First-principles data

When the Zr(OH)3⁺ + Cl dissociation pathway of isolated ZrCl(OH)3⁺ is calculated with ωB97M-V//ωB97X-D3(BJ) (remark: not checked against measurements; a structure keeps a stray imaginary mode), the dissociation energy D_0 is 1.02 eV.

When SiH2OH adspecies on the Si termination of Mo5Si3(110) is calculated with optB88-vdW//rev-vdW-DF2 (remark: the same calculation in rev-vdW-DF2 missed its lab check), the formation energy referenced to gas-phase H2O, SiH4 and H2 is -2.13 eV.

When the gas-phase reaction B(iBu)3 → BH(iBu)2 + Me2C=CH2 is calculated with PBE0-D3(BJ)//ωB97M-V (remark: the same calculation in ωB97M-V missed its lab check; the saddle lies below the separated products), the ΔH‡ (298 K), one step is 112.0 kJ mol⁻¹.

When the gas-phase reaction LaCl3(PH3) → LaCl3 + PH3 is calculated with a collision-limit estimate on ωB97M-V//PBE0-D3(BJ) (remark: not checked against measurements), the log₁₀ of the upper-bound high-pressure-limit rate coefficient in s⁻¹ at 200 °C is 10.2, the log₁₀ of the upper-bound high-pressure-limit rate coefficient in s⁻¹ at 300 °C is 11.4 and the log₁₀ of the upper-bound high-pressure-limit rate coefficient in s⁻¹ at 400 °C is 12.2.

When the Ta-decorated (10-11)[1-210] symmetric tilt grain boundary in hcp Ru (sitting substitutionally on Ru positions, solute excess counted as 1.52 solute atoms per nm²) is calculated with PBEsol + Landauer transport (remark: the same calculation in r2SCAN missed its lab check on pure metals' clean boundaries; may not be converged), the increase in resistance-area product over the clean boundary is 0.072 fΩ m², the area-normalized resistance is 0.356 fΩ m², the mean electron reflection probability is 36.5 % and the Landauer conductance per unit area is 1.027 ×10¹⁵ S/m².

We ran LAK + Boltzmann transport with a constant mean free path on LaAuIn (P-62m, no. 189) (r2SCAN-optimized geometry) (remark: the same calculation in r2SCAN missed its lab check; so anisotropic that a polycrystal's value can lie far from the mean) and found that its apparent carrier concentration from the magnitude of the mean Hall coefficient at 295 K is 0.834 ×10²² cm⁻³ and its 295 K Hall mobility per nm of MFP is 2.65 cm²/Vs.

When gaseous TiCl3(SMe) (name: trichloro(methanethiolato)titanium) is calculated with PBE0-D3(BJ)//ωB97X-D3(BJ) (remark: not checked against measurements), the IP_vert is 9.61 eV, the adiabatic ionization energy is 9.14 eV, the EA (vertical) is 2.13 eV, the AEA is 2.61 eV and the vertical detachment energy of the anion is 2.94 eV.

When an ordered monolayer of the phosphonic acid C12H11O3P (R-PO(OH)2 → RPO3H* + ½ H2, R = biphenyl-4-yl) on bare W(110) (4.04 molecules per nm², 2 per cell) is calculated with rev-vdW-DF2 (remark: this kind of calculation missed its lab check; such tilts were far too large), the mean polar angle of the tail axes w.r.t. the surface normal is 14 deg.

When the reaction Si3H8* + F* → SiH3SiH2SiH2* + HF* on Si-terminated C49-TiSi2(021) (axes a < c < b) is calculated with rev-vdW-DF2 (remark: this method missed its lab check; an adsorbate has partly split; the surface itself rearranges; a lower path, on which other bonds change too, may exist; a much lower path may exist), the activation barrier from reactants adsorbed at infinite separation is 2.25 eV.

We ran PBEsol on non-polar orthorhombic (Pbcn) HfO2 with La on 6.25% of the cation sites and compensating vacancies on 1.56% of the O sites, with the dopants filling adjacent cation planes in turn, normal to the polar phase's c axis (stress-free, Hf30La2O63 cell) (remark: not checked against measurements) and found that its minimum pseudocubic lattice parameter is 4.965 Å, its intermediate pseudo-cubic cell parameter is 5.209 Å and its longest edge of the pseudocubic cell is 5.667 Å.

We ran scalar-relativistic r2SCAN on a pair of neutral K and Br atoms in vacuum (lowest-lying electronic state obtained) and found that its excitation energy from the lowest to the next electron configuration found at 1 Å is 0.01 eV, its excitation energy from the lowest to the next electron configuration found at 1.1 Å is 0.80 eV, its excitation energy from the lowest to the next electron configuration found at 1.2 Å is 0.04 eV, its excitation energy from the lowest to the next electron configuration found at 1.3 Å is 0.28 eV, its excitation energy from the lowest to the next electron configuration found at 1.5 Å is 0.15 eV and its excitation energy from the lowest to the next electron configuration found at 1.6 Å is 1 eV.

When the elementary step *Al(CH3CH(CH2)CH3)2 → *Al(CH3CH(CH2)CH3) + *CH3CH(CH2)CH3 over the Al–Rh-terminated RhAl (110) facet is calculated with r2SCAN+rVV10//rev-vdW-DF2 (remark: this method puts whole depositions too far uphill), the energy change of the surface reaction, each species adsorbed on its own is 0.01 eV.

When cleavage on the (0001) plane of SiO2 (P3121) (α-quartz structure, cut between atomic planes 0.54 Å apart, with O outermost on both sides) is calculated with PBEsol on rescaled r2SCAN geometries (remark: not checked against measurements; may depend on the slab's thickness; the slab may have begun to change phase, so it may depend on the thickness), the Griffith work of fracture after relaxation in a 1×1 in-plane cell (both fracture surfaces together) is 0.874 J/m².

When chromium at the carbon position in 4H-SiC (at the 2a Wyckoff position with 4 Si nearest neighbours, average distance 1.89 Å) is calculated with DD-RSH-CAM (remark: a charge may not be stable; this method missed its lab check), the lowest value of q among the stable charge states is -1 e.

When an O atom (neighbours In at 2.15 Å (which has 6 O), In at 2.17 Å (5 O), In at 2.22 Å (6 O), Zn at 2.34 Å (5 O)) in amorphous oxide with a metal composition of In:Ga:Zn = 5:1:6 (pristine, quenched model 1, 1 eV broadening, energies calibrated against the measured ZnO peak) is calculated with r2SCAN with half a core hole (remark: not checked against measurements; a learned potential made the glass), the O K-edge XAS peak cross-section (1st of 3 peaks) is 1.05 Mb, the O K-edge absorption cross section at the 2nd of 3 peaks is 0.77 Mb and the oxygen K-edge X-ray absorption cross section at peak 3 of 3 is 0.78 Mb.

We ran r²SCAN on an ordered alloy with germanium at a site fraction x = 1/8 on the silicon sublattice of Si (Fd-3m, no. 227) (neutral Si7Ge supercell, space group P-43m, uniaxial tension along [111], all other stress components relaxed) and found that its interatomic distance for the most elongated Si–Si neighbor pair under 22.5% tensile strain is 2.925 Å.

We ran r²SCAN on a free-standing 0.98 nm diameter [100] nanowire of TaP (I41md) (16 atoms per repeat, as Ta8P8) and found that its proportion of bulk bonds up to 3.03 Å long missing from the unrelaxed as-cut structure is 23 % and its fraction of undercoordinated atoms in the ideal bulk-cut structure is 62 %.

We ran r2SCAN with semicore states on the 96 O atoms in amorphous InGaZnO4 of low density (4.75 g/cm³) (defect-free, quenched sample 3) (remark: such values missed their lab check; a learned potential made the glass) and found that its site-averaged absolute value of C_Q for ¹⁷O (all O sites) is 4.35 MHz, its mean absolute ¹⁷O C_Q of the 70 OM3 sites (M = metal) is 4.93 MHz and its mean absolute ¹⁷O C_Q of the 26 OM4 sites (M = metal) is 2.81 MHz.

We ran LDA on r2SCAN+rVV10 geometries on free-standing HfO2(111) (rhombohedral R3 parent phase, thickness of 5 cation layers) (indexed on a 5.1 × 5.1 × 5.1 Å cell, at +1.5% biaxial strain, bare, faces named by its polarization as cut) (remark: not checked against measurements) and found that its E_rel of the parent bulk at equal strain (ref. unstrained bulk m-phase, P21/c) is 218.4 meV per cation.

We ran rev-vdW-DF2//r2SCAN+rVV10 on O-covered Rh(100) at a coverage of 7.0 O atoms/nm², starting from the clean surface (1.15 nm² slab cell) (remark: r2SCAN+rVV10 missed its lab check on level shifts) and found that its electron work function is 5.86 eV and its ΔΦ relative to the unmodified surface is 0.48 eV.

We ran LAK on r2SCAN geometries on a Zn atom (bonded to 4 O; 3.49 Å from the defect) at an O vacancy holding one H (charge +1; as H on metal; the missing O was bonded to 2 In and 2 Zn; nearest metals Zn at 1.8 Å, Zn at 1.9 Å, In at 2.2 Å, In at 2.6 Å and Ga at 3.4 Å) in amorphous oxide with a metal composition of In:Ga:Zn = 2:1:2 (remark: such values missed their lab check; a learned potential made the glass; the sign means little, as η is near 1) and found that its C_Q(⁶⁷Zn) is -9.2 MHz.

We ran ωB97X-D3(BJ) on gaseous Ga(NH3)⁺ (singlet, cation of: amminegallium) and found that its q_Hirshfeld(Ga) is 0.67 e and its stockholder (Hirshfeld) charge on the ammine group is 0.33 e.

When an O atom (bonded to 2 Ga and 1 Zn; 3.84 Å from the defect) at an O vacancy holding one H (charge -1; as H on metal; the missing O was bonded to 3 Ga; nearest metals Ga at 1.4 Å, In at 2.1 Å, Zn at 2.4 Å, Ga at 3.3 Å and Ga at 3.4 Å) in amorphous oxide with a metal composition of In:Ga:Zn = 1:3:2 is calculated with LAK on r2SCAN geometries (remark: such values missed their lab check; a learned potential made the glass; metals trap two of the electrons, and in HSE06 such forms are almost never as stable as charge +1), the oxygen-17 quadrupolar coupling C_Q is 5.59 MHz.

We ran RPBE on rescaled r2SCAN geometries on a free-standing 0.73 nm thick (100) film of RuSi (Pm-3m) (5 atomic layers, both faces Si-terminated) and found that its N(EF) is 0.718 states/(eV atom).

We ran r2SCAN-D4//ωB97X-D3(BJ) on gaseous MoH(CO) (name: carbonylhydridomolybdenum) (remark: the doublet is spin-contaminated, so the true gap may differ much) and found that its ΔEel(S = 5/2 → S = 1/2) is 0.50 eV.

When a pair of neutral Ni and Ga atoms in vacuum (pair energy minus the sum of the isolated-atom energies, lowest state found) is calculated with scalar-relativistic ωB97M-V (remark: not checked against measurements), the interatomic potential at 0.25 Å is 9032.8 eV, the interatomic potential at 0.3 Å is 5880.8 eV, the interatomic potential at 0.35 Å is 4010.1 eV, the interatomic potential at 0.4 Å is 2692.9 eV, the interatomic potential at 0.45 Å is 1859.5 eV and the interatomic potential at 0.5 Å is 1325.4 eV.

When the model's 6 O atoms bonded to two In and one Ga in the amorphous InGaZnO4 in a stack of SiO2 on InGaZnO4 (both amorphous) is calculated with PBEsol on HSE06 geometries (remark: atoms' shifts narrowly missed their lab check; one small model of the interface), the average initial-state binding-energy shift ΔEB of the O 1s level from its mean in the interior of the amorphous InGaZnO4 is -0.30 eV, the lowest initial-state shift ΔEB of the O 1s level relative to its mean in the interior of the amorphous InGaZnO4 is -0.72 eV and the maximum initial-state O 1s core-level shift relative to the mean line inside the amorphous InGaZnO4 is 0.08 eV.

We ran RPBE//r2SCAN+rVV10 on the reaction In (adatom) + Sb (top layer) → In (top layer) + Sb (adatom) (incorporation of an adatom) on clean Si(001)-2×1, with its top layer of Sb (A_cell = 2.36 nm²) (remark: not checked against measurements; includes a rearrangement of the surface) and found that its incorporation energy (negative if favourable) is 0.76 eV.

When the aqueous cleavage of the Si-C bond of Si(OH)3-CH2NH2 (a cluster model of a low-k film, as made or after a plasma) by acid hydrolysis with H3O⁺ (3 further explicit waters, etchant at 1 mol/L, associative path) is calculated with LC-ωPBE-D3(BJ)/SMD//B3LYP-D4 (remark: this method missed its lab check), the free energy of activation ΔG_act (25 °C, max. rise from reactants or any prior minimum) is 167.0 kJ mol⁻¹ and the lg(k/s⁻¹) per bond from Eyring theory at 25 °C and c(etchant) = 1 mol/L is -16.5.

When the gas-phase dissociative electron attachment e⁻ + ZrCpMe3 → ZrMe3 + Cp⁻ is calculated with B2GP-PLYP-D3(BJ)//ωB97X-D3(BJ) (remark: not checked against measurements), the minimum energy thermochemically required for the reaction at 0 K is 2.81 eV.

We ran B2GP-PLYP-D3(BJ)//ωB97X-D3(BJ) on the gas-phase ion-pair formation e⁻ + InMe(O2CH) → In(O2CH)⁺ + CH3⁻ + e⁻ (remark: not checked against measurements) and found that its minimum energy thermochemically required for the reaction at 0 K is 9.81 eV.

We ran r2SCAN-D4//PBE0-D3(BJ) on the gas-phase reaction Ti(tBu)Cl3 → TiHCl3 + Me2C=CH2 (remark: not checked against measurements; the saddle lies below the separated products) and found that its ΔH‡ (298 K), one step is 134.9 kJ mol⁻¹.